{"compound": "cadmium pyroantimonate", "space_group": "Fd-3m", "system": "(211) facet", "method": "G0W0 from r2SCAN, with the vacuum from r2SCAN", "electron affinity χ of the lowest-energy surface from G_0W_0 [eV]": 5.62, "G0W0 ionization potential of the most stable surface [eV]": 8.29}